1. CaGaSbS in #160: PET-OMat-S (machine-learned potential) compression modulus 39 GPa
2. Na2NiPbO4 in #10: HISS electron band mass 0.38 m₀
3. Nb3Se2 in #139, under biaxial strain of +3% in the (001) plane, other dimensions fixed: r²SCAN+D3(BJ) mean nearest-neighbour (NN) spacing 2.731 Å, shortest bond length from Se to its first coordination sphere 2.731 Å, d_max from Se to its first coordination shell 2.733 Å
4. W4C3 in #166: MACE-MPA-0 (machine-learned potential) compression modulus 311 GPa
5. Bi2SbS4 in #74, [100] axis strained uniaxially by -2%: HSE06 near-Fermi-level density of states (DOS, window half-width ≈ 0.4 eV) 0.252 states/eV per atom, elastic strain energy 1.020 meV atom⁻¹, longitudinal stress in uniaxial tension (+) or compression (−) -0.696 GPa
6. TiNAt in Pmmn, on the lattice of HfNAt: HSE06+D3(BJ) calculated minimum vertical band gap 0.251 eV
7. Al3VC2P2 in #164: PET-MAD-S 1.6 (machine-learned potential) C44 39.04 GPa, Poisson's ratio (Hill) 0.318, longitudinal wave velocity of the polycrystalline aggregate 8.171 km/s, transverse acoustic velocity vT in polycrystalline form 4.224 km/s, Debye temperature ΘD from the average sound velocity 619.0 K
8. ordered ScAs0.5Sb0.5 in #166: HSE06 (remark: doubtful: it includes the strain energy of another functional's geometry) ΔHf -1.35 eV per atom
9. FeCoPd6 in #123, biaxial ε∥ = -0.75%, (001) plane: rVV10 near-Fermi-level density of states (DOS, window half-width ≈ 0.2 eV) 1.190 states/eV per atom, DOS spin polarization near EF -60.64 %, highest spin moment of any atom 3.288 μ_B, MAE per atom (> 0 for easy axis) 0.016 meV atom⁻¹, MAE density (easy axis if positive) 0.174 MJ/m³, orbital contribution to the magnetic moment of the most magnetic element 0.083 μ_B
10. C40 VSi2, [0001] axis strained uniaxially by -1%: MVS near-Fermi-level density of states (DOS, window half-width ≈ 0.2 eV) 0.480 states/eV per atom
11. B4Al2PSb5 in #156: r2SCAN ΔHf 0.18 eV per atom
12. BaFePtP2 in #22, [110] axis strained uniaxially by -4.5%: CHGNet 0.3.0 (machine-learned potential) V/N 19.9 Å3/atom
13. Ga2B2N3Sb in #160: r²SCAN+rVV10 crystal density 5.833 g cm⁻³, mean nearest-neighbour (NN) spacing 1.786 Å, unit-cell parameter a 2.861 Å, unit-cell parameter c 39.14 Å, average distance from the Sb site to its first coordination shell 2.650 Å
14. AgCuCl6 in #148, at 3 GPa: CHGNet 0.3.0 (machine-learned potential) V/N 19.9 Å3/atom
15. In3GaSe3S in Cm: MACE-MPA-0+D3(BJ) (machine-learned potential) compression modulus 28 GPa
16. In3VO7 in #160, biaxial ε∥ = -1%, (0001) plane: r2SCAN V/N 14.7 Å3/atom
17. Ta4CoCu3Al4 in #38: r2SCAN near-Fermi-level density of states (DOS, window half-width ≈ 0.4 eV) 0.682 states/eV per atom
18. Zr2Ta2NbNi in #12: r2SCAN optical reflectance for 589 nm light 62.59 %, refractive index at 589 nm 2.918, Im(ñ) at 589 nm 3.981, refractive index at 193 nm 1.422, Im(ñ) at 193 nm 2.470
19. Ni2In in #62, [001] axis strained uniaxially by +0.5%: r2SCAN unit-cell parameter a 5.304 Å, cell length b 3.914 Å, unit-cell parameter c 7.835 Å, crystal density 9.483 g cm⁻³, mean nearest-neighbour (NN) spacing 2.558 Å, shortest bond length from In to its first coordination sphere 2.548 Å
20. Mo2As2P in #8: PBEsol ΔHf -0.37 eV per atom
21. alpha-MoB2 in P6/mmm, +1.5% biaxial strain in the (11-20) plane: r²SCAN+D3(BJ) calculated VBM–CBM gap 0.00 eV [measured: unstrained MoB2 (hexagonal, P6/mmm): band gap 0 eV (metallic, no gap)]
22. In2Ga2GeO8 in #12, under biaxial strain of -3% in the (001) plane, other dimensions fixed: r2SCAN mean nearest-neighbour (NN) spacing 1.857 Å, shortest bond length from Ga to its first coordination sphere 1.822 Å, d_max from Ga to its first coordination shell 1.855 Å
23. Sn3SSeTe in #8: r2SCAN V/N 28.8 Å3/atom
24. BaFeO2H in P4/mmm, spins up-up-down: r2SCAN magnetization M 0.29 μB/atom